Calculated properties

1. monoclinic hafnium(IV) oxide, N at the O position, charge -1, at a 4-fold site of O, C1 symmetry, atom: the defect's N, with 4 Hf and 2 O as neighbours: RPBE at r2SCAN's lattice single-atom (Einstein) wavenumber (stiffest axis, with all other atoms held) 680 cm-1